1. Ag₂ZrIn [Fm-3m]: r2SCAN In 5p orbital occupancy per atom 2.8, band center ε_5p − EF of occupied In states -3.25 eV
2. C₈H₉CuF₈N₄Sb [P4/nmm]: r2SCAN+rVV10 hole eff. mass (ab plane) 5.5 m₀, effective mass of holes in the c direction 1.2 m₀
3. BaGa₂SiO₆ [C2/c]: r2SCAN magnitude of the Ga quadrupole coupling constant 32.0 MHz, position of the highest-frequency peak in the gallium NQR spectrum 18.4 MHz, principal EFG component Vzz at the Si site -0.72 ×10²¹ V/m², ηQ(Si) 0.27
4. Li₂TlBiCl₆ [R-3]: r2SCAN+rVV10 hole eff. mass (ab plane) 0.92 m₀, effective mass of holes in the c direction 0.76 m₀